| formula | case | method | d(Ge–Cl) of the new bond in the product [Å] | d(Ge–H) of the new bond in the product [Å] |
|---|---|---|---|---|
| Ge(110), with one H on each top Ge atom | etch step (*Ge)(*GeH)2GeH + HCl(g) → (*GeH)2GeHCl + *GeH (HCl breaking the Ge-Ge back bond), 1.36 nm² cell | r2SCAN+rVV10 | 2.19 | 1.54 |